First-principles data

K2TlInO4 [P2/m], Sn substituting for In, 1 in 4; r²SCAN+rVV10; substitution energy 0.3 eV
Ti2Zr2C3 [C2/m]; r2SCAN; volume per atom 13 Å^3/atom
ordered Hf0.8Zr0.2S2 [P-3m1], neutral sulfur vacancy defect (site 2 of 5), 60-atom supercell; DD-PBE0 (remark: doubtful: a hybrid seldom loses a moment, so this one has probably kept a false state from its start); computed largest spacing between adjacent energy levels near the Fermi level 1.391 eV; M_tot per cell 0.000 μB; maximum atom-resolved spin moment 0.001 μB
ordered Ta0.5Nb0.5N [P-3m1], sulfur on the nitrogen site, dopant: S, 12.5%; PBEsol; mean density of states in a window of roughly ±0.4 eV centred on E_F 0.326 states/eV per atom
GaBP2 [P-4m2], Si substituting for B, 12.5% Si; HSE06; computed largest spacing between adjacent energy levels near the Fermi level 1.299 eV; computed energy gap between occupied and unoccupied states 0.000 eV
Sc4BBi2 [I4/mmm]; HSE06; computed electronic band gap 0.0 eV
AcKSeTe [R3m], neutral actinium-on-potassium antisite defect, vs. pure elements, 28 atoms/cell; r2SCAN; formation enthalpy 0.5 eV
MgZn2Al2 [I4/mmm], Ni substituting for Zn, 1 in 10; r2SCAN; mean density of states in a window of roughly ±0.4 eV centred on E_F 0.322 states/eV per atom
Al4MgLi3 [P-4m2], neutral aluminum-on-lithium antisite defect (next to 8 Al, 2 Li and 2 Mg), 32-atom supercell; PBEsol (remark: doubtful: it relaxed to a cell whose proportions differ from the given one's by over 8%); mean density of states in a window of roughly ±0.4 eV centred on E_F 0.358 states/eV per atom
TaPd2 [Immm], (100) surface, 5.7 Å film; HISS+SOC; workfunction 4.2 eV
Ni3Si [Pm-3m], Rh substituting for Si, 1 in 8; r2SCAN (remark: doubtful: it includes the strain energy of another functional's geometry); substitution energy 2.9 eV
Mo6Nb5Ti (001) [Immm], thickness t = 20.3 Å; r2SCAN; workfunction 4.6 eV